Compound	Symmetry	Method	Result
KBiSCl$_2$	P2$_1$/m	DFT-HSE06	computed E$_g$^dir 2.46 eV
NaLiSb$_2$O$_6$	P-31m	DFT-HSE06	computed E$_g$^dir 5.22 eV; ρ 4.64 g/cc
CsMnF4	P-62m	r2SCAN+U+rVV10	formation energy from the elements -2.95 eV/atom
Ta2BAs	P63/mmc	DFT-PBE	ρ 12.52 g/cc; energy relative to competing phases 49 meV/atom; E$_{coh}$ per atom 7.01 eV/atom; N(E$_F$) 0.24 per eV per atom
Hf$_2$Pd$_3$	I4/mmm	DFT-r2SCAN	magnetization M 0.00 Bohr magnetons per atom
Sr2ScO4	I4/mmm	DFT-PBE	average volume per atom 15.3 Å^3/atom
BiXeF$_7$	P2$_1$/m	DFT-r2SCAN	formation energy from the elements -1.50 eV/atom
NbOI$_3$ (niobium(V) oxytriiodide)	P-42$_1$m	r2SCAN+rVV10	magnetization M 0.00 Bohr magnetons per atom
TlYF$_6$	P-6m2	optB86b-vdW	magnetization M 0.00 Bohr magnetons per atom
NaGaSiS$_4$	I-4	HSEsol	formation energy from the elements -0.95 eV/atom
YPtSi	P63/mmc	DFT-PBE	ρ 8.58 g/cc; energy relative to competing phases 53 meV/atom; E$_{coh}$ per atom 5.92 eV/atom; N(E$_F$) 0.85 per eV per atom
KLiB$_2$O$_3$F$_2$	R32	DFT-r2SCAN	average volume per atom 10.9 Å^3/atom
LiLa2NiO5	Ima2	DFT-r2SCAN	ρ 6.10 g/cc; energy relative to competing phases 55 meV/atom; E$_{coh}$ per atom 5.86 eV/atom
Sc2FeRu5B2	P4/mbm	DFT-r2SCAN	formation energy from the elements -0.51 eV/atom
Ba$_6$Pb$_2$AsH	Fm-3m	DFT-HSE06	computed electronic band gap 0.00 eV
LuCoS	F-43m	DFT-PBE	ρ 9.06 g/cc; energy relative to competing phases 602 meV/atom; E$_{coh}$ per atom 4.71 eV/atom; N(E$_F$) 0.09 per eV per atom